{"formula": "CuCrS2", "sg": "R3m", "case": "Co substituting for Cr, under +3% of biaxial strain in the (0001) plane, 25% Co", "xc": "r2SCAN", "theoretical gap between filled and empty levels [eV]": 0.000}
{"formula": "monoclinic ordered In0.75Ga0.25P", "sg": "Cm, no. 8", "case": "neutral antisite indium on the gallium sublattice, 32-atom cell", "xc": "HSE06", "theoretical gap between filled and empty levels [eV]": 1.527}
{"formula": "Ga2AlP2Sb", "sg": "P3m1", "case": "neutral Sb interstitial, 24-atom cell", "xc": "RPBE", "theoretical gap between filled and empty levels [eV]": 0.000}
{"formula": "hexagonal AlVC2", "sg": "P63mc, no. 186", "case": "neutral hydrogen interstitial defect, 32-atom cell", "xc": "HSEsol", "theoretical gap between filled and empty levels [eV]": 0.000, "largest spin moment on one atom [μB]": 0.899}
{"formula": "monoclinic In3Ga3As5Sb", "sg": "Pm, no. 6", "case": "zinc incorporated on the gallium sublattice (site 2 of 3), 1 in 6", "xc": "PBE", "theoretical gap between filled and empty levels [eV]": 0.000}
{"formula": "Pb4SnSe5", "sg": "C2/m", "xc": "LDA", "theoretical gap between filled and empty levels [eV]": 0.062}
{"formula": "orthorhombic ordered Ge0.0625Si0.9375", "sg": "Amm2, no. 38", "case": "indium incorporated on the silicon sublattice (site 4 of 8), 1 in 30", "xc": "WC", "theoretical gap between filled and empty levels [eV]": 0.000}
{"formula": "graphite (C)", "sg": "P63/mmc", "case": "neutral H interstitial, 48-atom cell", "xc": "SCC-DFTB+LJ (tight binding)", "theoretical gap between filled and empty levels [eV]": 0.000}
{"formula": "monoclinic Ti2N2O", "sg": "Cc, no. 9", "case": "carbon incorporated on the nitrogen sublattice (site 1 of 2), 25% C", "xc": "PBEsol", "theoretical gap between filled and empty levels [eV]": 0.000}
{"formula": "monoclinic ordered Ge0.625Si0.375", "sg": "Cm, no. 8", "case": "phosphorus incorporated on the silicon sublattice (site 5 of 6), 8.33% P", "xc": "PBE", "theoretical gap between filled and empty levels [eV]": 0.000}
{"formula": "monoclinic TaNbO5", "sg": "P2/m, no. 10", "case": "arsenic incorporated on the oxygen sublattice (site 5 of 6), 10% As", "xc": "PBE", "theoretical gap between filled and empty levels [eV]": 0.000}
{"formula": "orthorhombic indium(II) sulfide", "sg": "Pnnm, no. 58", "case": "tin incorporated on the indium sublattice, 1 in 16", "xc": "LDA", "remark": "doubtful: it relaxed to a cell whose proportions differ from the given one's by over 8%", "theoretical gap between filled and empty levels [eV]": 0.000}
{"formula": "InAlPAs", "sg": "Pm", "case": "neutral P vacancy (site 1 of 3), 24-atom cell", "xc": "LDA", "remark": "doubtful: the moment doesn't fit the electron count, so bands are partly filled on this k-mesh", "theoretical gap between filled and empty levels [eV]": 0.000}
{"formula": "tetragonal strontium monoselenide", "sg": "I4/mmm, no. 139", "case": "neutral hydrogen interstitial defect, under +3% of biaxial strain in the (001) plane, 32-atom cell", "xc": "HSE06+D3(BJ)", "theoretical gap between filled and empty levels [eV]": 1.492, "net spin moment of the cell [μB]": 1, "largest spin moment on one atom [μB]": 0.239}
{"formula": "PtTe2", "case": "P substituting for Te in a sheet, 7.14% P", "xc": "HSE06", "theoretical gap between filled and empty levels [eV]": 0.494, "net spin moment of the cell [μB]": 1, "largest spin moment on one atom [μB]": 0.219}
{"formula": "trigonal ordered InTe0.5Se0.25S0.25", "sg": "P3m1, no. 156", "case": "neutral vacancy on the sulfur sublattice, 32-atom cell", "xc": "PBE+D3(BJ)", "theoretical gap between filled and empty levels [eV]": 0.150, "theoretical widest gap near the Fermi level [eV]": 0.204}
{"formula": "monoclinic ordered In0.25Ga0.5Al0.25Sb", "sg": "Pm, no. 6", "xc": "PW91", "theoretical gap between filled and empty levels [eV]": 0.000}
{"formula": "orthorhombic ordered Hf0.75Zr0.25O2", "sg": "Pmm2, no. 25", "case": "vanadium incorporated on the hafnium sublattice (site 1 of 2), 1 in 6", "xc": "B3LYP", "theoretical gap between filled and empty levels [eV]": 3.048, "largest spin moment on one atom [μB]": 0.951}
{"formula": "trigonal ordered Mg0.5Zn0.5S0.75Se0.25", "sg": "P3m1, no. 156", "case": "antimony incorporated on the sulfur sublattice (next to 1 Mg and 3 Zn), under +1.6% of biaxial strain in the (0001) plane (on the ordered crystal's own axes), 16.7% Sb", "xc": "HSE03", "theoretical gap between filled and empty levels [eV]": 0.000}
{"formula": "monoclinic Sc4Y3N7", "sg": "C2/m, no. 12", "xc": "LDA", "theoretical gap between filled and empty levels [eV]": 0.000}
{"formula": "monoclinic BiSb3SeTe5", "sg": "Cm, no. 8", "case": "neutral native tellurium interstitial, 30-atom cell", "xc": "PBE+D3(BJ)", "remark": "doubtful", "theoretical gap between filled and empty levels [eV]": 0.197}
{"formula": "stannite Cu2HgGeS4", "sg": "I-42m", "case": "neutral Ge-on-Hg antisite, under +1.5% of biaxial strain in the (001) plane, 32-atom cell", "xc": "PBEsol", "theoretical gap between filled and empty levels [eV]": 0.000}
{"formula": "thortveitite-type magnesium diarsenate", "sg": "C2/m, no. 12", "case": "phosphorus incorporated on the oxygen sublattice (site 2 of 3), 7.14% P", "xc": "HSE06@PBE", "theoretical gap between filled and empty levels [eV]": 1.243, "net spin moment of the cell [μB]": 1, "largest spin moment on one atom [μB]": 0.321}
{"formula": "cubic ordered Sn0.875Si0.125", "sg": "P-43m, no. 215", "xc": "PBE", "theoretical gap between filled and empty levels [eV]": 0.000}
{"formula": "monoclinic ordered InP0.6Sb0.4", "sg": "Cm, no. 8", "xc": "PBEsol", "theoretical gap between filled and empty levels [eV]": 0.000}
{"formula": "trigonal Ga3SbAs2", "sg": "P3m1, no. 156", "case": "lead incorporated on the gallium sublattice (next to 3 As and 1 Sb), 8.33% Pb", "xc": "HSEsol", "theoretical gap between filled and empty levels [eV]": 0.000}
{"formula": "PbGeO3", "sg": "Pm-3m", "xc": "LDA", "theoretical gap between filled and empty levels [eV]": 0.000}
{"formula": "rhombohedral ordered In0.2Ga0.4Al0.4As", "sg": "R3m, no. 160", "case": "germanium incorporated on the arsenic sublattice (next to 4 Al), 20% Ge", "xc": "r2SCANh", "remark": "doubtful: the step to a band edge, which was taken from another method's bands, may not hold here", "theoretical gap between filled and empty levels [eV]": 0.000}
{"formula": "tetragonal LiAgCl2", "sg": "I41/amd, no. 141", "case": "nickel incorporated on the silver sublattice, 1 in 8", "xc": "HSEsol", "theoretical gap between filled and empty levels [eV]": 1.903, "net spin moment of the cell [μB]": 1, "largest spin moment on one atom [μB]": 0.909}
{"formula": "trigonal YSc2N3", "sg": "P-3m1, no. 164", "xc": "optB86b-vdW", "theoretical gap between filled and empty levels [eV]": 0.000}
{"formula": "KSn2AsBr2", "sg": "P-6m2", "case": "neutral Br vacancy, 24-atom cell", "xc": "HSE06", "remark": "doubtful: the step to a band edge, which was taken from another method's bands, may not hold here", "theoretical gap between filled and empty levels [eV]": 0.000}
{"formula": "InGa3Se4", "sg": "P3m1", "case": "Sn substituting for Ga (site 3 of 3), 8.33% Sn", "xc": "LDA", "theoretical gap between filled and empty levels [eV]": 0.000}